Simulation summary

| compound | system | functional | remark | result |
|---|---|---|---|---|
| cyclo[CH2CH2CH2CH2CH2CH]* → cyclo[CH2CH2CH2CH2CHCH]* + H* on Ru(0001) | - | RPBE//rev-vdW-DF2 | not checked against measurements | ΔrE for separately adsorbed species -0.24 eV |
| α-cristobalite SiO2(101) with 4.9 single silanols per nm² | reaction O-Hf(C5H5)(NMe2)2* → O-Hf(C5H5)(NMeCH2)* + HNMe2 (hydrogen transfer between ligands; following O-H* + HfCp(NMe2)3 → O-Hf(C5H5)(NMe2)2* + HNMe2; the grafted Hf is bonded to one O of the surface), 1.63 nm² cell | RPBE//r2SCAN+rVV10 | not checked against measurements | ΔEr at the best site identified, products at infinite separation 1.27 eV; reaction energy, final state = products on the surface before desorption 0.80 eV |
| clean (111) facet of Cu | reaction HfCp(NMe2)3 → C11H22HfN3* + H* (by C-H scission; HfCp(NMe2)3 = (cyclopentadienyl)tris(dimethylamido)hafnium) at a full inhibitor layer of CF3COOH (bound by CF3COOH → C2O2F3* + ½ H2; 6.1 per nm²), 1.48 nm² cell | optB88-vdW//r2SCAN+rVV10 | not checked against measurements; a surface atom is drawn up, over an unknown barrier; the inhibitors move aside, over an unknown barrier | reaction energy from the separated reactants to the adsorbed products 0.71 eV |
| reaction Ti(N(CH3)2)2* + H* → Ti(N(CH3)2)* + HN(CH3)2* on N/Ti-terminated TiN(100) | - | RPBE//rev-vdW-DF2 | this method puts whole depositions too far uphill | ΔrE for separately adsorbed species 0.94 eV |
| reaction Rh(EtCp)(chd)* → Rh(cyclo[C(CHCH3)CHCHCHCH])(chd)* + H* on Rh(211) | chd: 1,3-cyclohexadiene | r2SCAN+rVV10//rev-vdW-DF2 | this method puts whole depositions too far uphill; the slab's lower magnetic state isn't used | ΔrE for separately adsorbed species -1.49 eV |
| hydrogen-terminated Ge(110) surface | reaction H* + H* → H2(g) (recombinative desorption) at two top atoms that surface each other across a trough (Ge-H and Sn-H), 1.36 nm² cell | HSE06-D3(BJ)//r2SCAN+rVV10 with a ωB97M-V cluster correction | not checked against measurements | reaction energy to the separated products 1.83 eV; reaction energy, final state = products on the surface before desorption 1.69 eV; product desorption energy 0.14 eV |
| the reaction SiHBr2* → SiBr2* + H* on Mo(111) | - | rev-vdW-DF2 | not checked against measurements | ΔrE for separately adsorbed species -0.37 eV |
| amorphous WO3 with 4.1 OH per nm² (a model of tungsten's native oxide) | reaction O-H* + HfCp2Cl2 → O-Hf(C5H5)Cl2* + CpH (HfCp2Cl2 = dichlorobis(cyclopentadienyl)hafnium), 1.46 nm² cell | HSE06-D3(BJ)//r2SCAN+rVV10 | not checked against measurements; one patch of a glass that a learned potential made | reaction energy from the separated reactants to the adsorbed products -0.96 eV; net reaction energy with reactants and products at infinite separation -0.46 eV; by-product desorption energy 0.50 eV |
| decomposition of chemisorbed or physisorbed AlCl2I to surface-bound AlClI and Cl on Al/Ir-terminated IrAl(110) | - | RPBE//rev-vdW-DF2 | this method puts whole depositions too far uphill | ΔrE for separately adsorbed species 0.33 eV |
| SiH3I* → SiH3* + I* on the Si-terminated NiSi2(111) surface | - | RPBE//rev-vdW-DF2 | not checked against measurements | ΔrE for separately adsorbed species -0.88 eV |
| the reaction Al(C2H5)Cl* → AlCl* + C2H5* on Al-terminated θ-CuAl2(001) | - | optB88-vdW//rev-vdW-DF2 | this method puts whole depositions too far uphill | ΔrE for separately adsorbed species 0.35 eV |
| *TiF4 + *AlCl2 → *AlCl2F + *TiF3 on Al-terminated Al3Ti(110) | - | r2SCAN+rVV10//rev-vdW-DF2 | this method puts whole depositions too far uphill; may include the slab's own magnetism | ΔrE for separately adsorbed species 0.30 eV |
| Si(110) with a full layer of F, one on each top Si atom | etch step (*Si)(*SiF)2SiF + F(g) → (*SiF)2SiF2 + *Si• (F• breaking the Si-Si back bond), 1.25 nm² cell | rev-vdW-DF2//r2SCAN+rVV10 | not checked against measurements | energy of reaction, separated reactants to product -3.67 eV |
| unpassivated Ir(111) surface | reaction GeH4 → GeH3* + H* (dissociative adsorption), 1.02 nm² cell | RPBE//r2SCAN+rVV10 | not checked against measurements; other bonds change too | product energy referenced to the separated reactants -1.49 eV |
| β-Si3N4(0001) with 6.0 Cl and 6.0 NH per nm² | reaction Mo(CO)6 → Mo(CO)5* + CO, 1.50 nm² cell | rev-vdW-DF2//r2SCAN+rVV10 | not checked against measurements | reaction energy from the separated reactants to the adsorbed products 0.93 eV; net reaction energy with reactants and products at infinite separation 1.05 eV; by-product desorption energy 0.12 eV |
| the reaction SiClF* → SiCl* + F* on Si-terminated MnP-type RhSi(011) (axes b < a < c) | - | optB88-vdW//rev-vdW-DF2 | not checked against measurements | ΔrE for separately adsorbed species 0.04 eV |
| amorphous Al2O3 with 7.2 OH per nm², carrying the product of Ru(dmbd)(CO)3 → Ru(dmbd)(CO)2* + CO | reaction Ru(dmbd)(CO)2* + H2 → RuH(CO)2(dmbd·H)*, 1.11 nm² cell | rev-vdW-DF2//r2SCAN+rVV10 | not checked against measurements; one patch of a glass that a learned potential made; the slab has a lower form | reaction energy from the separated reactants to the adsorbed products -0.05 eV |
| organosilicate glass (SiCOH) with two methyl groups to three Si (modelled as Si27C18O45H54) | reaction Si-O + H2 → Si-H + H-O of one molecule with one Si-O bond, lowest found in a search over such bonds | r2SCAN+rVV10 | this method missed its lab check on reaction energies; the glass is a bond-switching model | energy of reaction from the separated gas molecule and glass, negative when energetically favored 0.84 eV |
| bond cleavage in NHNH* yielding NHN* + H* on ε-TaN(10-11) terminated by N atoms | - | optB88-vdW//rev-vdW-DF2 | not checked against measurements | ΔrE for separately adsorbed species -0.39 eV |
| vitreous HfSiO4 | reaction Hf-O + HCl → Hf-Cl + H-O of one molecule with one Hf-O bond, at one 1.95 Å bond picked for a low product, with the attacked Hf bonded to 6 O, and the leaving O to 2 Hf at an angle of 107° to the bond | r2SCAN+rVV10 | this method missed its lab check on reaction energies; a learned potential made the glass; other bonds change too; the search is unsure in glasses with a metal; the molecule splits at another bond first; the attacked bond doesn't fully break | energy of reaction from the separated gas molecule and glass, negative when energetically favored -1.46 eV |
| a-HfO2 with a surface OH coverage of 6.7 per nm² | reaction O-H* + MoCl5 → O-MoCl4* + HCl at a full inhibitor layer of butylphosphonic acid (bound by BuPO3H2 + OH* → PC4H10O3* + H2O; 3.3 per nm²), 1.19 nm² cell | HSE06-D3(BJ)//r2SCAN+rVV10 | not checked against measurements; one patch of a glass that a learned potential made; the separated products may be too high | net reaction energy with reactants and products at infinite separation -0.95 eV |
| SiBrI2_ads → SiI2_ads + Br_ads on silicon-terminated tetragonal MoSi2(112) | - | rev-vdW-DF2 | not checked against measurements; a pose with a barely broken bond is lower | ΔrE for separately adsorbed species -0.48 eV |
| decomposition of chemisorbed or physisorbed SiCl3F to surface-bound SiCl3 and F on Ni/Si-terminated NiSi(111) | - | rev-vdW-DF2 | not checked against measurements | ΔrE for separately adsorbed species -1.27 eV |
| hydroxylated monoclinic ZrO2 (-111) surface with a bridging OH density of 4.5 nm⁻² | reaction O-H* + Hf(NMe2)4 → O-Hf(NMe2)3* + HNMe2 (Hf(NMe2)4 = tetrakis(dimethylamido)hafnium) at a full inhibitor layer of butanethiol (bound by BuSH + OH* → C4H9S* + H2O; 3.0 per nm²), less one molecule per cell,, 1.33 nm² cell | optB88-vdW//r2SCAN+rVV10 | not checked against measurements | reaction energy from the separated reactants to the adsorbed products -1.27 eV |